Calculated properties

Calculations on Tl2Se5 [C2/m] with OFR2 (remark: doubtful) yield a hole mass (harmonic mean over directions) of 0.697 m_e.

Calculations on CaSnC2O6 [R-3] with MACE-MPA-0 (machine-learned potential) yield a volume of 14 Å³ per atom.

Calculations on trigonal UBi₂O₆ [P3̄m1, No. 164] ((0001) biaxial strain, ε = +2%) with hybrid DFT (HSE06) yield a calculated band gap of 2.7 eV.

Calculations on tetragonal Ba₂PtHgN [P4/mmm, No. 123] with HISS (remark: without LO-TO splitting) yield a highest zone-center phonon frequency of 782 cm⁻¹.